## C11H12ClO4P [P-1, no. 2]
r²SCAN+rVV10 results
splitting of the top two valence bands: 0.19 eV

## CrPt2Au [P4/mmm, no. 123]
r²SCAN results
N(EF) with SOC: 0.60 per eV per atom

## monoclinic WO2 [P21/c]
r²SCAN+U results
electron effective mass for density of states calculations: 3.2 m0
Nc at 300 K: 1.5e+20 cm^-3
E(next same-spin CB) − E(lowest CB): 0.50 eV
effective hole mass: 1.2 m0
hole DOS effective mass: 2.2 m0
Nv at 300 K: 8.5e+19 cm^-3

## ZnS [P3m1]
r²SCAN results
electron effective mass for density of states calculations: 0.20 m0
Nc at 300 K: 2.3e+18 cm^-3
energy of the next conduction band above the lowest one: 0.04 eV
effective hole mass: 1.4 m0
hole DOS effective mass: 1.8 m0
Nv at 300 K: 6e+19 cm^-3
measured: ZnS (phase not stated): hole mass = 0.59 m_e